r2SCAN meta-GGA run on WRu2In in Fm-3m finished: E_form = 0.10 eV per atom
PET-OMAD-S (machine-learned potential) run on GaScYLaC in Pmm2, (2,2) superlattice finished: E_form = -0.44 eV per atom
DFT (PBEsol) run on AmI3 in P63/m finished: E_form = -1.40 eV per atom
PET-MAD-S 1.6 (machine-learned potential) run on hafnium gallium carbide Hf2GaC in R-3m finished: E_form = -0.85 eV per atom
DFT (PBEsol) run on hafnium bismuth antimonide HfBiSb in Pma2, (2,2) superlattice finished: E_form = -0.24 eV per atom
MACE-MPA-0 (machine-learned potential) run on ordered Zr1.5Ti1.5Sn in P-3m1, (2,2) superlattice finished: E_form = -0.30 eV per atom
MACE-MPA-0+D3(BJ) (machine-learned potential) run on ZnCdTi2O6 in R3, 2 + 2 superlattice finished: E_form = -2.47 eV per atom
PET-OMat-S (machine-learned potential) run on ordered ZnS0.5Te0.25Se0.25 in I-4, (1,1) superlattice finished: E_form = -0.68 eV per atom
r2SCAN meta-GGA run on hafnium niobium platinum silicide HfNbPt2Si2 in Pmn21 finished: E_form = -1.02 eV per atom
HSE06 hybrid DFT run on intermetallic Ta2NiRh in Pmm2, (3,3) superlattice finished: E_form = -0.33 eV per atom
MACE-MPA-0 (machine-learned potential) run on intermetallic MoV4 in I4/m finished: E_form = -0.06 eV per atom
DFT (PBEsol) run on YCoBi2 in P4/nmm finished: E_form = -0.41 eV per atom